Simulation summary

compound	theory	remark	result
amorphous tin zinc gallium oxide (Zn/(Sn+Zn+Ga) = 0.23, Ga/(Sn+Zn+Ga) = 0.12)	DFT-r2SCAN	a learned potential made the glass	total dielectric constant (electronic + ionic) 13.9
amorphous silicon calcium aluminum titanium oxide (Ca/(Si+Ca+Al+Ti) = 0.17, Al/(Si+Ca+Al+Ti) = 0.14, Ti/(Si+Ca+Al+Ti) = 0.12)	r²SCAN with HSE06's shift	a learned potential made the glass	calculated E_Tauc 4.86 eV; refractive index at 633 nm 1.628
amorphous B39Si39Zr22 oxide	r²SCAN with HSE06's shift	a learned potential made the glass	calculated E_Tauc 5.79 eV; refractive index at 633 nm 1.617
amorphous zinc indium tin gallium oxide (In/(Zn+In+Sn+Ga) = 0.24, Sn/(Zn+In+Sn+Ga) = 0.14, Ga/(Zn+In+Sn+Ga) = 0.13)	r²SCAN with HSE06's shift	a learned potential made the glass	refractive index at 633 nm 2.065
a-Ge–Te–Se–S (26 at.% Ge, 38 at.% Te, 18 at.% Se and 18 at.% S)	r²SCAN+rVV10	a learned potential made the glass	volumetric mass density 4.568 g/cm^3; Young's modulus E 19.6 GPa; average coordination number 2.55; mean bond length 2.486 Å; energy of formation -0.0965 eV/atom
a-YAlON (39.8 at.% Y, 5.4 at.% Al, 28.5 at.% O and 26.3 at.% N)	r²SCAN with HSE06's shift	a learned potential made the glass	calculated E_Tauc 3.18 eV; refractive index at 633 nm 2.306
a-As–Te–Se (30 at.% As, 59 at.% Te and 11 at.% Se)	r²SCAN+rVV10	a learned potential made the glass	volumetric mass density 5.353 g/cm^3; Young's modulus E 18.9 GPa; average coordination number 2.37; mean bond length 2.656 Å; energy of formation 0.0928 eV/atom
amorphous Si65Y35 oxynitride with 65% N	r²SCAN+rVV10	a learned potential made the glass	volumetric mass density 3.861 g/cm^3; Young's modulus E 149 GPa; mean cation coordination number 4.84; mean bond length 2.033 Å; energy of formation -2.03 eV/atom
amorphous hafnium lanthanum oxide (La/(Hf+La) = 0.38)	r²SCAN+rVV10	a learned potential made the glass	volumetric mass density 8.075 g/cm^3; Young's modulus E 109 GPa; mean cation coordination number 6.46; mean bond length 2.261 Å; energy of formation -3.76 eV/atom
amorphous tin gallium magnesium tungsten oxide (Ga/(Sn+Ga+Mg+W) = 0.19, Mg/(Sn+Ga+Mg+W) = 0.08, W/(Sn+Ga+Mg+W) = 0.07)	r²SCAN+rVV10	a learned potential made the glass	volumetric mass density 6.294 g/cm^3; Young's modulus E 126 GPa; mean cation coordination number 5.60; mean bond length 2.026 Å; energy of formation -1.89 eV/atom
a-SiCaSrBON (22.5 at.% Si, 8.4 at.% Ca, 6.7 at.% Sr, 4.2 at.% B, 41.9 at.% O and 16.3 at.% N)	DFT-r2SCAN	a learned potential made the glass	total dielectric constant (electronic + ionic) 9.43
Ni–Fe–Ga–B amorphous alloy (43 at.% Ni, 30 at.% Fe, 7 at.% Ga and 20 at.% B)	DFT-r2SCAN	a learned potential made the glass	volumetric mass density 7.924 g/cm^3; average coordination number 12.0; mean bond length 2.430 Å; energy of formation -0.0718 eV/atom
amorphous hafnium zirconium silicon yttrium oxide (Zr/(Hf+Zr+Si+Y) = 0.28, Si/(Hf+Zr+Si+Y) = 0.17, Y/(Hf+Zr+Si+Y) = 0.1)	DFT-r2SCAN	a learned potential made the glass	total dielectric constant (electronic + ionic) 17.2
a-Ge–As–S (18 at.% Ge, 27 at.% As and 55 at.% S)	a learned potential	-	volumetric mass density 2.951 g/cm^3; atom density 34.89 atoms/nm³; average coordination number 2.633
amorphous tantalum aluminum oxide (Al/(Ta+Al) = 0.27)	r²SCAN+rVV10	a learned potential made the glass	volumetric mass density 6.726 g/cm^3; Young's modulus E 93.2 GPa; mean cation coordination number 5.29; mean bond length 1.915 Å; energy of formation -3.05 eV/atom
amorphous Si33B26H22N19 at 2.500 g/cm³	r²SCAN with HSE06's shift	a learned potential made the glass; this method failed a lab check: refractive index	refractive index at 633 nm 2.908
a-Ge–Te–Se (34 at.% Ge, 16 at.% Te and 50 at.% Se)	r²SCAN with HSE06's shift	a learned potential made the glass	refractive index at 1550 nm 2.963
amorphous indium zinc magnesium oxide (Zn/(In+Zn+Mg) = 0.36, Mg/(In+Zn+Mg) = 0.08)	r²SCAN with HSE06's shift	a learned potential made the glass	refractive index at 633 nm 2.126
a-As–Te–Se (39 at.% As, 13 at.% Te and 48 at.% Se)	r²SCAN with HSE06's shift	a learned potential made the glass	refractive index at 1550 nm 3.136
amorphous Hf74Si26 oxide	r²SCAN+rVV10	a learned potential made the glass	volumetric mass density 7.425 g/cm^3; Young's modulus E 124 GPa; mean cation coordination number 5.72; mean bond length 2.012 Å; energy of formation -3.50 eV/atom
a-SiCaON (32.7 at.% Si, 3.6 at.% Ca, 52.8 at.% O and 10.8 at.% N)	r²SCAN+rVV10	a learned potential made the glass	volumetric mass density 2.528 g/cm^3; Young's modulus E 95.4 GPa; mean cation coordination number 4.22; mean bond length 1.765 Å; energy of formation -2.64 eV/atom
amorphous niobium titanium tantalum oxide (Ti/(Nb+Ti+Ta) = 0.19, Ta/(Nb+Ti+Ta) = 0.1)	r²SCAN+rVV10	a learned potential made the glass	volumetric mass density 4.476 g/cm^3; Young's modulus E 74.0 GPa; mean cation coordination number 5.58; mean bond length 1.952 Å; energy of formation -2.93 eV/atom
a-Ge–As–Te–S (40 at.% Ge, 13 at.% As, 16 at.% Te and 31 at.% S)	r²SCAN with HSE06's shift	a learned potential made the glass; this method failed a lab check: Tauc gap, between like materials	calculated E_Tauc 0.679 eV
amorphous In60W19Zn14Sn7 oxide	DFT-r2SCAN	a learned potential made the glass	total dielectric constant (electronic + ionic) 16.3
a-B0.5C0.5:H (8 at.% H, 2.872 g/cc)	r²SCAN+rVV10	a learned potential made the glass	Young's modulus E 511 GPa; average coordination number 4.63; mean bond length 1.630 Å; energy of formation 0.420 eV/atom; hydrostatic stress (compression positive) 25 GPa
amorphous aluminum zirconium hafnium oxide (Zr/(Al+Zr+Hf) = 0.27, Hf/(Al+Zr+Hf) = 0.06)	DFT-r2SCAN	a learned potential made the glass	total dielectric constant (electronic + ionic) 13.2
amorphous boron aluminum zirconium oxide (Al/(B+Al+Zr) = 0.23, Zr/(B+Al+Zr) = 0.15)	DFT-r2SCAN	a learned potential made the glass	total dielectric constant (electronic + ionic) 7.19
amorphous zirconium barium titanium oxide (Ba/(Zr+Ba+Ti) = 0.17, Ti/(Zr+Ba+Ti) = 0.07)	r²SCAN+rVV10	a learned potential made the glass	volumetric mass density 5.364 g/cm^3; Young's modulus E 113 GPa; mean cation coordination number 6.66; mean bond length 2.268 Å; energy of formation -3.59 eV/atom
amorphous zirconium silicon oxide (Zr0.61Si0.39O2)	DFT-r2SCAN	a learned potential made the glass	total dielectric constant (electronic + ionic) 14.3
amorphous tin aluminum gallium zinc oxide (Al/(Sn+Al+Ga+Zn) = 0.25, Ga/(Sn+Al+Ga+Zn) = 0.08, Zn/(Sn+Al+Ga+Zn) = 0.05)	DFT-r2SCAN	a learned potential made the glass	total dielectric constant (electronic + ionic) 13.0
a-SiAlON (31.5 at.% Si, 6.9 at.% Al, 38.2 at.% O and 23.4 at.% N)	DFT-HSE06	a learned potential made the glass	calculated band gap including tail states 4.81 eV
a-Ge–Sb–Te–Se (12 at.% Ge, 15 at.% Sb, 42 at.% Te and 31 at.% Se)	DFT-r2SCAN	a learned potential made the glass	total dielectric constant (electronic + ionic) 23.7